First-principles data

* trigonal In₄N₂PSb (space group #156), under biaxial strain of -3% in the (0001) plane, other dimensions fixed: DFT (r2SCAN) (remark: doubtful) E_strained − E_unstrained 21.50 meV per atom
* zinc-blende GaN (space group F-43m), +3% shear strain between [110] and [001]: PBEsol+D3(BJ) E_strained − E_unstrained 4.850 meV per atom, tangential stress 4.630 GPa
* tetragonal Ta₃Pd₂ (space group #139), (001) plane strained biaxially by +1%: DFT-PBEsol (remark: doubtful) E_strained − E_unstrained 2.971 meV per atom
* tetragonal Li₄OBr₂ (space group #139), +1.5% strain applied along the [110] axis: DFT-PBEsol E_strained − E_unstrained 0.678 meV per atom, uniaxial stress (+ tensile, − compressive) 0.979 GPa
* rhombohedral Mg₃Ga₂O₆ (space group #160), (0001) plane strained biaxially by -0.8%: MACE-MPA-0 (machine-learned potential) E_strained − E_unstrained 1.314 meV per atom, mean in-plane normal stress in the tension-positive convention -2.314 GPa
* 2H delafossite YCuO₂, [112̄0], [11̄00] shear strain component = +3.6%: DFT (r2SCAN) E_strained − E_unstrained 3.797 meV per atom, tangential stress 2.206 GPa
* Ga2PN (space group P4/mmm), +2.4% biaxial strain in the (001) plane: DFT-PBEsol (remark: doubtful) E_strained − E_unstrained 12.35 meV per atom
* orthorhombic SiO₂ (space group #20), [100], [010] shear strain component = +1.2%: DFT (r2SCAN) E_strained − E_unstrained 0.104 meV per atom, tangential stress 0.206 GPa